triclinic K₂TaI₂Br₄ in P1̄, triclinic was studied in r²SCAN+rVV10, where its V/N equals 34 A^3/atom. Within r2SCAN meta-GGA, CrNiRu3 in P21/m is found to have a V/N of 13 A^3/atom. trigonal Pt₂BiTe in P3̄m1, trigonal was studied in r²SCAN+rVV10, where its V/N equals 23 A^3/atom. Within r2SCAN meta-GGA, orthorhombic BaNi₂Al in Pmmn, orthorhombic is found to have a V/N of 21 A^3/atom.